{"compound": "SrRh2Ga5", "space_group": "Immm", "method": "r2SCAN", "electrical resistivity due to phonon scattering at 300 K in the direction of highest conductivity (r²SCAN plus any spin-orbit coupling correction) [μΩ·cm]": 35.93}